{"compound": "α-cristobalite SiO2 (101) with a trimethylsiloxy grafting density of 2.4 nm⁻² and a surface OH density of 2.4 nm⁻²", "system": "surface C atom (bonded to 3 H, and to C of the adsorbate; 1.2 Å below the adsorbate-free surface's top heavy atom) beside reacted butanal (turned into C5H11O (with CH3 from the slab, on Si)), θ = 0.61 nm⁻²", "method": "r²SCAN ΔSCF on r²SCAN+rVV10 geometries", "remark": "its lab check passed, but had no case like this; one of several forms of this termination; other products may be lower", "C 1s core ionization energy (relative to the vacuum level of the surface with no adsorbate, calibrated using one experimental peak) [eV]": 289.23}